Simulation summary

cubic Laves phase LaNi₂
functional: DFT (PBE)
computed band gap: 0.00 eV
experiment: LaNi2 (phase not stated): band gap 0 eV (a metal, no gap)

LiAgIn₂S₄ (I4̄)
functional: DFT (PBEsol)
computed band gap: 1.22 eV

zinc blende ZnS (F4̄3m), uniaxial strain ∥ [001]: +1.6%, transverse dimensions constant
functional: DFT (PBEsol)
computed band gap: 2.00 eV
experiment: unstrained ZnS (zincblende, F-43m): band gap 3.68 eV (300 K)

Mo₄FeCoB₄ (P4/m), biaxial ε∥ = +1%, (110) plane
functional: revPBE
computed band gap: 0.00 eV

In₂PAs (P3m1), P3m1 chemical order, 17% hetero-pairs
functional: HSE06 hybrid DFT
computed band gap: 0.81 eV

Cd₃Be₃S₅Se (P3m1), -1% uniaxial deformation along [0001]
functional: HSE06@PBE
computed band gap: 2.72 eV

CsLiTa₂O₆ (Amm2), fixed RbLiTa₂O₆ cell
functional: DFT (PBE)
computed band gap: 2.52 eV

HfZrTi₂O₈ (P422)
functional: HSE06 hybrid DFT
computed band gap: 4.61 eV